[DD-RSH-CAM with spin-orbit coupling] Ga1 Ir1 O3 [R-3, No. 148]: calculated DD-RSH-CAM minimum direct gap minus fundamental gap = 0.14 eV
[DD-RSH-CAM] Si2BP [I-42d]: calculated DD-RSH-CAM minimum direct gap minus fundamental gap = 0.00 eV
[DD-RSH-CAM] NaBe2AlO4 [R-3m]: calculated DD-RSH-CAM minimum direct gap minus fundamental gap = 0.00 eV
[DD-RSH-CAM with spin-orbit coupling] Al1 Ga1 Te2 [P-6m2, No. 187]: calculated DD-RSH-CAM minimum direct gap minus fundamental gap = 0.66 eV
[DD-RSH-CAM with spin-orbit coupling] Mg1 Te2 Zn1 [I-42d, No. 122]: calculated DD-RSH-CAM minimum direct gap minus fundamental gap = 0.00 eV
[DD-RSH-CAM] NaLiBe3O4 [I41/a]: calculated DD-RSH-CAM minimum direct gap minus fundamental gap = 0.15 eV
[DD-RSH-CAM with spin-orbit coupling] Al1 Li1 N2 Sr1 [P21/c, No. 14]: calculated DD-RSH-CAM minimum direct gap minus fundamental gap = 0.07 eV
[DD-RSH-CAM] B1 magnesium monosulfide: calculated DD-RSH-CAM minimum direct gap minus fundamental gap = 1.04 eV
[DD-RSH-CAM with spin-orbit coupling] RbAg2TaSe4 [I222]: calculated DD-RSH-CAM minimum direct gap minus fundamental gap = 0.00 eV
[DD-RSH-CAM with spin-orbit coupling] B1 rubidium fluoride: calculated DD-RSH-CAM minimum direct gap minus fundamental gap = 0.18 eV
[DD-RSH-CAM with spin-orbit coupling] Ba4 O7 [C2/m, No. 12]: calculated DD-RSH-CAM minimum direct gap minus fundamental gap = 0.00 eV
[DD-RSH-CAM with spin-orbit coupling] Ag1 Br6 Cl5 Ga6 [P1, No. 1]: calculated DD-RSH-CAM minimum direct gap minus fundamental gap = 0.00 eV
[DD-RSH-CAM] BeAl2O4 (beryllium aluminium oxide) [Fd-3m, No. 227]: calculated DD-RSH-CAM minimum direct gap minus fundamental gap = 0.00 eV
[DD-RSH-CAM] Li3VO4 (trilithium vanadate) [Pmn21, No. 31]: calculated DD-RSH-CAM minimum direct gap minus fundamental gap = 0.06 eV
[DD-RSH-CAM with spin-orbit coupling] ZnGa2SiAs4 [I-42m]: calculated DD-RSH-CAM minimum direct gap minus fundamental gap = 0.05 eV
[DD-RSH-CAM with spin-orbit coupling] CsBe4As3 [P4/mmm]: calculated DD-RSH-CAM minimum direct gap minus fundamental gap = 0.24 eV